Simulation summary

With DD-r2SCANH+SOC, we obtain for BeMg3SeTeS2 in Cm (-1.6% uniaxial strain along [010]) a calculated min. direct gap of 4.043 eV.